Simulation summary

[HISS] (10-10) ScCuGe surface (P-62m), 22.3 Å film: calculated bandgap energy = 0.00 eV